DFT results

| Compound | Space group | System | Method | Remark | Result |
|---|---|---|---|---|---|
| BrClLi₂ | R3̄m | - | DSH | - | calculated E_g (direct) 7.715 eV |
| CsIrS₂ | R3m | - | MVS | - | orientationally averaged effective hole mass (harmonic average) 1.091 mₑ |
| Cu₂Ni | I4/mmm | -0.8% uniaxial strain parallel to [110] | DFT (r2SCAN) | - | cell volume per atom 11 Å3/atom |
| GeIn₂SnTe₆ | P31m | - | rVV10 | - | cell volume per atom 34 Å3/atom |
| CaSc3 | P-6m2 | - | DFT (r2SCAN) | - | DOS near E_F (about ±0.2 eV) 1.697 states/eV per atom; Fermi velocity averaged over the Fermi surface 1.266 10⁵ m/s; Drude plasma energy ħω_p averaged over directions 2.020 eV; free-carrier plasma energy in the ab plane 2.228 eV; c-axis Drude plasma frequency 1.522 eV; ρ_0λ averaged over transport directions 25.17 10⁻¹⁶ Ω m² |
| Cd₂Mg₂SeTe₃ | Fmm2 | - | WC | - | calculated E_g (direct) 1.249 eV |
| AgLaMg | I4/mmm | - | DFT (PBEsol) | - | single-crystal elastic constant C33 54.09 GPa; single-crystal elastic constant C44 8.50 GPa; Drude plasma energy ħω_p averaged over directions 3.506 eV; free-carrier plasma energy in the ab plane 3.645 eV; c-axis Drude plasma frequency 3.211 eV; ρ_0λ averaged over transport directions 16.38 10⁻¹⁶ Ω m² |
| AgAl₂C₂Cl₈CuO₂ | P1 | - | HSE06+D3(BJ) | - | isotropic shear modulus μ (Hill approximation) 4.69 GPa; Young's modulus (Voigt–Reuss–Hill average) 12.15 GPa; maximum zone-centre vibrational frequency of the computational cell 2272 cm⁻¹; E_mix (ref. CuAlCOCl₄ and AgAlCOCl₄, both P1̄) 3.373 meV per atom; VRH Poisson's ratio 0.294 |
| PrAuSi | P63mc | - | PBEsol+U | doubtful: the run may have ended in a false, metastable or unconverged electronic or spin state | magnetization M 0.7 μB per atom |
| Zr4V4SiGe3 | I4mm | - | DFT (PBEsol) | - | E_f -0.8 eV/atom |
| Ag₂Al₂Cu₃ | C2/m | - | hybrid DFT (HSE06) | - | bulk modulus K 112 GPa |
| HfPtS₈Sn₂ | C2/m | - | hybrid DFT (HSE06) | - | calculated E_g (direct) 1.690 eV |
| AlGa₂Ge₃P₃S₃ | P31m | - | r2SCAN+D3(BJ) | - | cell volume per atom 22 Å3/atom |
| cubic ReO3 | Pm-3m | - | WC | - | DOS near E_F (about ±0.2 eV) 0.221 states/eV per atom; Fermi velocity averaged over the Fermi surface 8.691 10⁵ m/s |
| BiOS₂Y | Ima2 | - | DFT (r2SCAN) | - | cell volume per atom 21 Å3/atom |
| ClH₂HgN | Pmma | +1% strain along [010], no Poisson relaxation | HSE06+D3 | - | calculated E_g (direct) 3.967 eV |
| CTaZr₃ | Pm3̄m | - | SevenNet-l3i5 (machine-learned potential) | - | cell volume per atom 20 Å3/atom |
| L12 Fe3Ga | Pm-3m | +1.5% shear strain between [001] and [110] | PET-OMat-S (machine-learned potential) | without LO-TO splitting | highest phonon wavenumber at q = 0 (without LO–TO splitting) 279 cm⁻¹ |
| AgCuSnY₂ | Amm2 | at p = 2 GPa | DFT (r2SCAN) | - | distance from Ag to its farthest first-shell neighbor 3.019 Å; relative volume change -2.527 % |
| CMo₂NRuW | C2 | - | DFT (r2SCAN) | - | DOS near E_F (about ±0.4 eV) 0.631 states/eV per atom; maximum zone-centre vibrational frequency of the computational cell 767.7 cm⁻¹; E_mix (ref. Mo₃RuCN and W₃RuCN, both Imm2) 20.54 meV per atom |
| rock-salt tin monotelluride | Fm3̄m | +3% strain along [110], no Poisson relaxation | DFT (PBEsol) | - | energy relative to the unstrained structure 6.755 meV per atom; σ (uniaxial, tension positive) 2.433 GPa |
| Ru2AlGa | P4/mmm | - | DFT (PBEsol) | - | single-crystal elastic constant C13 169.2 GPa; single-crystal elastic constant C33 335.1 GPa; single-crystal elastic constant C44 134.6 GPa; VRH Poisson's ratio 0.288; longitudinal wave speed c_L in a polycrystal 6.316 km s⁻¹; aggregate shear-wave velocity V_S 3.445 km s⁻¹ |
| KMg2Cd2Sb3 | R-3m | - | hybrid DFT (HSE06) | - | calculated energy band gap 0.8 eV |
| layered perovskite O₄Sr₂V | - | (100)-plane biaxial strain: +0.8% | r2SCAN+D3(BJ)-ATM | - | magnetization M 0.1 μB per atom |